compound & space group & method & cell volume per atom [Å³/atom] \\
\hline
Mg3PI3 & Pm & SCAN & 34 \\
CdBeZn$_2$S$_4$ & No. 156 & PBEsol & 19 \\
ZrRuPdSi$_2$ & No. 119 & HSE06 & 15 \\
SrIrAs & No. 194 & PBEsol & 23 \\